First-principles data

Within r2SCAN+rVV10, the reaction Mo(CO)6 → MoC6O6(NH2)* (in which the surface's Si-N bond parts, with what it took from the surface in brackets) at a full inhibitor layer of acetic acid (bound by AcOH + NH2* → C2H3O2* + NH3; 4.3 per nm²), less one molecule per cell, on amorphous Si$_{3}$N$_{4}$ surface with 4.3 NH$_{2}$ nm⁻² and 4.3 NH nm⁻² (supercell area of 1.16 nm²) (remark: one patch of a glass that a learned potential made; the slab has a lower form) is found to have a reacting O-Si distance at the transition state of 2.13 Å, a reacting C-N distance at the transition state of 1.47 Å and a reacting Si-N distance at the transition state of 1.97 Å.
Within r2SCAN+rVV10, the reaction MoO2Cl2 → MoO2Cl2* (in which the surface's O-Si bond parts) at a full inhibitor layer of aniline (bound by aniline → C6H6N* + H*; 1.4 per nm²), less one molecule per cell, on dried a-SiO$_{2}$ with strained, exposed Si sites and 1.4 free OH/nm² (supercell area of 1.45 nm²) (remark: an unconfirmed saddle; one patch of a glass that a learned potential made; the slab has a lower form) is found to have a reacting O-Si distance at the transition state (shorter of two) of 1.67 Å, a reacting O-Si distance at the transition state (longer of two) of 2.59 Å and a reacting Mo-O distance at the transition state of 3.63 Å.